Simulation summary

orthorhombic FeHf2Si2 (iron hafnium silicide) [Immm, orthorhombic] | vdW-DF-cx (remark: doubtful: it includes the strain energy of another functional's geometry) | formation enthalpy -0.81 eV/atom
monoclinic intermetallic YAgAl [C2/m, monoclinic] | BLYP (remark: doubtful: it includes the strain energy of another functional's geometry) | formation enthalpy -0.47 eV/atom
tetragonal Ca4AgO5 (calcium silver oxide) [I4/m, tetragonal] | r²SCAN | formation enthalpy -2.61 eV/atom
triclinic Lu4Sc2CoO12 (lutetium scandium cobalt oxide) [P1, triclinic] | HSE06 (remark: doubtful: it includes the strain energy of another functional's geometry) | formation enthalpy -2.90 eV/atom
Ba6W3O14 [P3] | OFR2 (remark: doubtful: it includes the strain energy of another functional's geometry) | formation enthalpy -2.59 eV/atom
tetragonal RbAlHf2O6 (rubidium aluminum hafnium oxide) [P4/mmm, tetragonal] | r²SCAN | formation enthalpy -3.21 eV/atom
hexagonal intermetallic SrNiPdSn [P-6m2, hexagonal] | r²SCAN | formation enthalpy -0.52 eV/atom
rhombohedral Sn5S2SeTe2 [R-3m, rhombohedral] | PET-OMAD-S (machine-learned potential) | formation enthalpy -0.38 eV/atom
orthorhombic BaLuCuS2Se [Cmcm, orthorhombic] | BLYP (remark: doubtful: it includes the strain energy of another functional's geometry) | formation enthalpy -1.76 eV/atom
orthorhombic In2SnS (indium tin sulfide) [Pmn21, orthorhombic] | HSE06 (remark: doubtful: it includes the strain energy of another functional's geometry) | formation enthalpy -0.21 eV/atom
rhombohedral Ti3NbC2N2 [R-3m, rhombohedral] | PET-OMAD-S (machine-learned potential) | formation enthalpy -1.40 eV/atom
hexagonal Mo4GaGeC2 [P-6m2, hexagonal] | MACE-MPA-0 (machine-learned potential) | formation enthalpy -0.14 eV/atom
tetragonal Sr2Pt3LiSb4 (strontium platinum lithium antimonide) [P-4m2, tetragonal] | r2SCAN+SOC | formation enthalpy -0.86 eV/atom
tetragonal MgK2SiSe4 [I-42m, tetragonal] | PBEsol | formation enthalpy -0.87 eV/atom
orthorhombic TaTi3SiC2 [Cmcm, orthorhombic] | WC (remark: doubtful: it includes the strain energy of another functional's geometry) | formation enthalpy -0.87 eV/atom
hexagonal Zr3IrCoNiAl3 [P-62c, hexagonal] | SevenNet-0 (machine-learned potential) | formation enthalpy -0.73 eV/atom